First-principles data

Calculations on scandium gold germanide (ScAuGe) (P-62m) with DFT-r2SCAN yield a reflection dip wavelength λ_dip of 650 nm and a reflectance at the dip of 49 %.
Calculations on scandium palladium germanide (Sc2PdGe2) (P4/mbm) with DFT-r2SCAN yield a reflection dip wavelength λ_dip of 520 nm and a reflectance at the dip of 44 %.